1. (100) tetragonal ordered Ga0.2Al0.8P surface (I-4, tetragonal), thickness t = 4.3 Å: HSE06@PBE computed band gap 1.27 eV